DFT results

r2SCAN run on tetragonal Sr₁₀GaGe₅ (No. 97) finished: bulk modulus K = 31 GPa
r²SCAN+rVV10 run on Sr3IrO6 (R-3) finished: bulk modulus K = 110 GPa
r²SCAN+U run on La8CuNi3O16 (C2/m) finished: bulk modulus K = 134 GPa
r²SCAN+rVV10 run on triclinic Ba₁₂MoSn₄P₁₁ (No. 1) finished: bulk modulus K = 39 GPa
r2SCAN run on orthorhombic K₂AuBi (No. 63) finished: bulk modulus K = 17 GPa
r2SCAN run on cubic Sc₆Hf₂N₇ (No. 212) finished: bulk modulus K = 199 GPa
r²SCAN+U+rVV10 run on orthorhombic MoB₂O₆ (No. 31) finished: bulk modulus K = 30 GPa
r2SCAN run on Hf5Re3Hg3 (I4mm) finished: bulk modulus K = 141 GPa
r2SCAN run on tetragonal ThCo₄Pb (No. 119) finished: bulk modulus K = 113 GPa
r²SCAN+rVV10 run on rhombohedral CdGa₄Sb₄Se (No. 160) finished: bulk modulus K = 55 GPa
r²SCAN+rVV10 run on tetragonal Rh₄CuIn₅ (No. 83) finished: bulk modulus K = 159 GPa
r2SCAN run on rhombohedral LiSbF₆ (No. 148) finished: bulk modulus K = 18 GPa
r2SCAN run on RbK2Li9Nb12O24 (P-31m) finished: bulk modulus K = 162 GPa
r2SCAN run on orthorhombic NiBe₃ (No. 71) finished: bulk modulus K = 162 GPa
r²SCAN+rVV10 run on Sr2Pd (R-3m) finished: bulk modulus K = 19 GPa
r2SCAN run on ferroelectric orthorhombic HfO₂ finished: bulk modulus K = 222 GPa; vs experiment: HfO2 (PbCl2 type, Pnma): bulk modulus 340 GPa